First-principles data

Crystal, Symmetry, Method, Formation energy per atom [eV/atom]
Ta3Nb3S4, "Amm2, No. 38", rev-vdW-DF2, -0.78
Mg6ZnO7, I4/mmm, SevenNet-0 (machine-learned potential), -2.53